Calculated properties

With optB88-vdW, we obtain for Ru<sub>2</sub>CaGeAs (space group I4mm, tetragonal) a bulk modulus B of 104 GPa.

Calculations on Sc2MoO6 (space group I-42m) with PBEsol yield a bulk modulus B of 157 GPa.

Calculations on AuSnSb (space group F-43m) with PET-OMat-S (machine-learned potential) yield a bulk modulus B of 68 GPa.

Calculations on GaSrAs (space group P3m1, trigonal) with PBEsol yield a bulk modulus B of 45 GPa.

Calculations on TiMn<sub>2</sub>Mg<sub>2</sub> (space group I4/mmm, tetragonal) with PBEsol (remark: doubtful) yield a bulk modulus B of 75 GPa.

With PBEsol, we obtain for Cr4NiGaS8 (space group F-43m) a bulk modulus B of 96 GPa.

Calculations on GaAl2PBi2 (space group P3m1) with PET-OMAD-S (machine-learned potential) yield a bulk modulus B of 48 GPa.

With PBEsol, we obtain for Zn<sub>4</sub>CdTe<sub>4</sub>S (space group I-4, tetragonal) a bulk modulus B of 52 GPa.

Calculations on Au<sub>2</sub>CaBaSb<sub>2</sub> (space group P-3m1, trigonal) with PET-MAD-S 1.6 (machine-learned potential) yield a bulk modulus B of 54 GPa.

With MACE-MPA-0 (machine-learned potential), we obtain for Ta2MoNi (space group P4/mmm) a bulk modulus B of 184 GPa.

Calculations on MgBi2F8 (space group C2/m) with PBEsol yield a bulk modulus B of 68 GPa.

Calculations on Ru<sub>3</sub>Sc<sub>2</sub>Hf (space group P4/mmm, tetragonal) with MACE-MPA-0 (machine-learned potential) yield a bulk modulus B of 154 GPa.